Computed values

| Formula | System | Method | Remark | log10 of the barrier-crossing rate constant in s⁻¹, from an intermediate, at 25 °C | log10 of the barrier-crossing rate constant in s⁻¹, from an intermediate, at 250 °C | log10 of the barrier-crossing rate constant in s⁻¹, from an intermediate, at 600 °C |
|---|---|---|---|---|---|---|
| bare GaAs(110) | etch step *GaF2 + HF(g) → *GaF2-F + H (on 1 As), where F is shared with Ga (HF splitting its H-F bond; once the site has reacted with 2 HF), 1.35 nm² cell | transition-state theory on rev-vdW-DF2//r2SCAN+rVV10 | not checked against measurements; a barrierless path may exist; the molecule first splits at other atoms | 4.7 | 7.9 | 9.6 |